Simulation summary

At the r²SCAN level, Hf2Nb5C5 in P-1 shows a net magnetic moment μ of 0.0 μB per atom.
At the r2SCAN+rVV10 level, Sc5HfN5 in C2/m shows a net magnetic moment μ of 0.0 μB per atom.
At the r²SCAN level, the (1 -1 0) face of MnGaO<sub>3</sub> in P-1, no. 2 shows a γ<sub>surf</sub> of 1.1 J m-2.
At the r²SCAN level, Fe<sub>8</sub>Al<sub>2</sub>Si in C2/m, no. 12 shows a ΔH<sub>f</sub> of -0.2 eV per atom.
According to the study of a defect (r2SCAN+rVV10, against HSE06's band edges), H in an interstitial position (H<sub>i</sub>) in As<sub>7</sub>I<sub>3</sub> in P-3, no. 147 has a defect formation energy for a midgap Fermi level, minimized over the allowed atomic chemical potentials of 0.79 eV.
At the PBEsol level, orthorhombic SrCeO<sub>3</sub> shows a calculated VBM–CBM gap of 2.3 eV.
According to r²SCAN, the (20-1) surface of Tl2WO4 in C2 (remark: perhaps lowered by a distortion) has a γ<sub>surf</sub> of 0.2 J m-2.
According to HSE06, ordered SnTe<sub>0.5</sub>Se<sub>0.5</sub> in Pmc2<sub>1</sub>, no. 26 has a calculated direct gap E<sub>g</sub>^dir of 1.12 eV.
According to HSE06, TmCuO2 in P2/c (remark: 4f levels left out) has a calculated VBM–CBM gap of 2.9 eV.
At the r²SCAN level, the (1 0 2) face of AgCu<sub>3</sub>I<sub>4</sub> in I-42m, no. 121 shows a γ<sub>surf</sub> of 0.1 J m-2.
According to r²SCAN, Sc<sub>3</sub>B<sub>4</sub>Sb in P-6m2, no. 187 has a bulk modulus B of 145 GPa.
At the r2SCAN+rVV10 level, GdBi17Te17Se18S in Cm shows an atomic volume of 32 Å³/atom.
At the r²SCAN level, Nd<sub>3</sub>NS<sub>3</sub> in Pnma, no. 62 shows a crystal density of 5.53 g/cm^3 and an energy above the convex hull of competing phases of -6 meV/atom.
At the r2SCAN+rVV10, against HSE06's band edges level, H in an interstitial position (H<sub>i</sub>) in BeSiAs<sub>2</sub> in P-4m2, no. 115 shows a distance of the deepest charge transition level from the closer band edge of 0.53 eV, a donor ionization energy of 0.53 eV, an acceptor energy level E<sub>A</sub> measured from the top of the valence band of 0.76 eV and a ΔE<sub>form</sub>(H_i, q = +1) at the VBM of 1.35 eV.
According to r²SCAN, La<sub>2</sub>AlRuO<sub>6</sub> in P2<sub>1</sub>/c, no. 14 has a bulk modulus B of 189 GPa.
At the PBEsol level, Ti<sub>5</sub>GeSb<sub>3</sub> in P6<sub>3</sub>/mcm, no. 193 shows a net magnetic moment μ of 0.0 μB per atom.